According to r2SCAN meta-GGA, Ba5Au5Zn2 (space group C2/m) has an electrons per atom (filled shells, Ba 5p) of 6.0, a band centre from the Fermi level (filled shells, Ba 5p) of -14.21 eV, an electrons per atom (filled shells, Au 5d) of 9.8, a band centre from the Fermi level (filled shells, Au 5d) of -4.57 eV, an electrons per atom (filled shells, Zn 3d) of 10 and a band centre from the Fermi level (filled shells, Zn 3d) of -7.68 eV.
According to HSE06 hybrid DFT, CsBe2MnCl8 (space group #2) has a calculated band gap of 1.14 eV.
At the r2SCAN+U level, SrCa2CoF8 (space group #10) shows an energy above hull of 53 meV/atom and a density of 3.94 g/cm³.
According to r2SCAN meta-GGA, Ba3Sr2Pt2 (space group C2/m) has a permittivity at 633 nm (ε1) of -5.1 and a permittivity at 633 nm (ε2) of 9.3.
At the r2SCAN+rVV10 shifted to the HSE06 gap level, Fr3H2I (space group P-3m1) shows a refractive index at 589 nm (across c) of 1.83 and a refractive index at 589 nm (along c) of 1.86.
At the r2SCAN shifted to the HSE06 gap level, NaScSiO4 (space group #62) shows an onset of direct absorption at 1 per μm of 6.56 eV, a calculated onset above band gap of 0.20 eV, an onset of direct absorption at 10 per μm of 7.11 eV, a direct absorption at 589 nm of 0.00 per μm and an efficiency of an ideal solar cell 0.5 μm thick by direct absorption of 0.0 %.
According to r2SCAN meta-GGA, SmAu2Si2 (space group #139) has a unscreened plasma energy of free electrons of 5.15 eV, a lowest plasmon of 15.26 eV, an interband onset of 0.31 eV, a sunlight absorbed by an opaque piece of 45 %, a daylight through a 10 nm film of 25 % and a width of hyperbolic range of 0.00 eV.
At the r2SCAN meta-GGA level, AcRh(BO3)2 (space group #148) shows an electron density of states mass of 4.5 m_e, an effective density of conduction states at 300 K of 2.4e+20 per cm³, a distance to the next conduction band of 0.49 eV, a hole mass of 2.8 m_e, a hole density of states mass of 6.6 m_e and an effective density of valence states at 300 K of 4.3e+20 per cm³.
At the r2SCAN+rVV10 level, RbGdCuS3 (space group #63) shows a states at the Fermi level of 0.48 per eV per atom.
At the r2SCAN meta-GGA level, Ca2Au9Sn (space group #166) shows a mean Bader basin volume (Ca) of 13.9 Å³, a mean Bader basin volume (Au) of 21.8 Å³ and a mean Bader basin volume (Sn) of 26.2 Å³.
According to r2SCAN+rVV10, Mg2Al2Te2Se3 (space group #164) has a distance to the next valence band of 0.00 eV.
According to r2SCAN meta-GGA, YScMg (space group #107) has a mean Bader basin volume (Y) of 24.7 Å³, a mean Bader basin volume (Sc) of 23.9 Å³ and a mean Bader basin volume (Mg) of 29.8 Å³.
At the r2SCAN meta-GGA level, YFe5Al (space group #62) shows a calculated band gap of 0.00 eV.
According to r2SCAN meta-GGA, Ba2PtGa3 (space group #25) has a states at the Fermi level per eV per atom of its element (Ba 5d) of 0.38, a states at the Fermi level per eV per atom of its element (Pt 5d) of 0.22, a states at the Fermi level per eV per atom of its element (Ga 4s) of 0.036 and a states at the Fermi level per eV per atom of its element (Ga 4p) of 0.46.
At the r2SCAN+U level, Ag4Cu2F9 (space group #15) shows a states at the Fermi level per eV per atom of its element (Ag 4d) of 0.86, a states at the Fermi level per eV per atom of its element (Cu 3d) of 0.066 and a states at the Fermi level per eV per atom of its element (F 2p) of 0.15.
At the HSE06 hybrid DFT level, LiMg2RuH7 (space group #194) shows a calculated band gap of 4.55 eV.
According to r2SCAN meta-GGA, ordered Sr0.5Ca1.5Si (space group #26) has a field gradient Vzz (Sr) of 3.32 ×10²¹ V/m², a field gradient's asymmetry (Sr) of 0.41, a quadrupole coupling size (Sr) of 24.5 MHz and a highest NQR line (Sr) of 4.03 MHz.
According to r2SCAN meta-GGA, YSc2AuN (space group P4/mmm) has an electrons per atom (filled shells, N 2p) of 4.2 and a band centre from the Fermi level (filled shells, N 2p) of -4.20 eV.
According to r2SCAN shifted to the HSE06 gap, pyrochlore yttrium hafnate has an onset of direct absorption at 10 per μm of 6.50 eV, a direct absorption at 589 nm of 0.00 per μm and an efficiency of an ideal solar cell 0.5 μm thick by direct absorption of 0.0 %.
According to r2SCAN meta-GGA, sodium aluminum tungstate (NaAlW2O8) (space group #15) has a distance to the next valence band of 0.00 eV.
At the r2SCAN meta-GGA level, Sc6CoSe2 (space group #189) shows a volume of 19.6 Å³/atom.
According to r2SCAN+rVV10, Rb2NaLuCl6 (space group #225) has a field gradient Vzz (Rb) of 0.00 ×10²¹ V/m², a field gradient Vzz (Na) of 0.00 ×10²¹ V/m², a field gradient Vzz (Lu) of 0.00 ×10²¹ V/m², a field gradient Vzz (Cl) of 3.45 ×10²¹ V/m², a field gradient's asymmetry (Cl) of 0.00 and a quadrupole coupling size (Cl) of 6.82 MHz.
According to r2SCAN meta-GGA, PaIrPd2 (space group #123) has an interband ε2 (0.5 eV) of 18, an interband ε2 (0.75 eV) of 18, an interband ε2 (1 eV) of 19, an interband ε2 (1.25 eV) of 25, an interband ε2 (1.5 eV) of 23 and an interband ε2 (2 eV) of 25.
At the r2SCAN shifted to the HSE06 gap level, BaScBSe4 (space group P21/m) shows a refractive index at 589 nm (at 37° from c) of 2.72, a refractive index at 589 nm (at 19° from a) of 2.89 and a refractive index at 589 nm (along b) of 2.92.
At the r2SCAN+U+rVV10 level, RbVBrCl4 (space group #12) shows an effective density of valence states at 300 K of 5.3e+20 per cm³, a distance to the next valence band of its spin of 0.01 eV and a distance to the valence top of the other spin of 0.40 eV.
According to r2SCAN meta-GGA, Ac(CN2)F (space group #11) has a volume of 14.7 Å³/atom.
According to r2SCAN meta-GGA, RuRh2Ge4 (space group #12) has an elastic constant (C46) of -1.8 GPa.
At the r2SCAN meta-GGA level, RhCuZn3 (space group Cmcm) shows an interband ε2 (0.5 eV) of 98, an interband ε2 (0.75 eV) of 75, an interband ε2 (1 eV) of 40, an interband ε2 (1.25 eV) of 19, an interband ε2 (1.5 eV) of 13 and an interband ε2 (2 eV) of 11.
At the r2SCAN meta-GGA level, hexagonal nickel selenide shows an energy above hull of 0.0 meV/atom, a cohesive energy of 3.94 eV/atom and a density of 7.08 g/cm³. When it is measured, the density is 7.2 g/cm³ (hexagonal, 298 K). When NiSe (phase not stated) is measured, the cohesive energy is 728 kJ/mol (heats of formation).
According to r2SCAN+U, ferric arsenate (FeAsO4) (space group #152) has a mean electron mass of 28.00 m_e.
According to r2SCAN+U+rVV10, Rb3Fe2I8 (space group #1) has a mean electron mass of 5.00 m_e.
According to r2SCAN meta-GGA, La2Fe3Ni (space group #166) has a log moment slope with log volume of 0.82 and a hydrostatic bulk modulus of 77.6 GPa.